Computed values

Na$_{4}$ZnPCl$_{3}$ [P6$_{3}$/mmc]; HSE06; calculated energy band gap 2.50 eV
NaLi$_{2}$InP$_{2}$ [I-42d]; DD-r2SCANH with spin-orbit coupling; calculated energy band gap 2.33 eV
Ir4ZnAl3 [Im-3m]; PBEsol; volumetric mass density 14.24 g cm⁻³; density of states at the Fermi level 0.15 per eV per atom
Sr$_{2}$NbO$_{4}$ [Cmce]; r2SCAN+rVV10; largest site-resolved magnetic moment 0.30 μB; volume magnetization μ$_{0M}$ 0.00 T; magnitude of the spin polarisation P at the Fermi energy 0.0 %; energy of the lowest non-ferromagnetic order relative to the ferromagnetic state -8 meV per magnetic atom
rhombohedral SbI3 [R-3]; HSE06; calculated smallest direct band-gap energy E$_{g}$,dir 2.62 eV; calculated band-gap energy (incl. SOC) 2.18 eV [measured: band gap 2.2 eV, band gap 2.3 eV]
Hg(NH$_{2}$)Cl [Pmma]; vdW-DF3-opt2; mean atomic volume 15.1 Å3/atom
KCd$_{4}$As$_{3}$ [P4/mmm]; HSE06; calculated smallest direct band-gap energy E$_{g}$,dir 0.51 eV
Li$_{4}$WO$_{5}$ [P-1]; r2SCAN; volumetric mass density 5.47 g cm⁻³; energy relative to competing phases -48 meV per atom; crystal binding energy relative to isolated atoms 5.24 eV per atom
LiTaO$_{2}$ [R3m]; PBEsol; total magnetic moment per atom 0.00 Bohr magnetons per atom
YAgS$_{2}$ [I4$_{1}$md]; r2SCAN+rVV10; enthalpy of formation -1.55 eV per atom
Hg$_{3}$PClF$_{5}$ [Cm]; r2SCAN+rVV10; enthalpy of formation -1.78 eV per atom
Na$_{2}$Sn$_{2}$O$_{3}$ [C2]; r2SCAN (remark: without LO-TO splitting); highest optical phonon frequency at Γ 635 1/cm
NaAlSe$_{2}$ [I4/mcm]; HSE06+D3; total magnetic moment per atom 0.00 Bohr magnetons per atom
LuI$_{2}$Br [C2/m]; r2SCAN+rVV10; calculated energy band gap 3.24 eV
Cs2Y2(SeO5)(SeO4)2 [C2/c]; r2SCAN; ε$_{s}$ 7.6
SrNCl [C2/m]; r2SCAN+rVV10; enthalpy of formation -1.71 eV per atom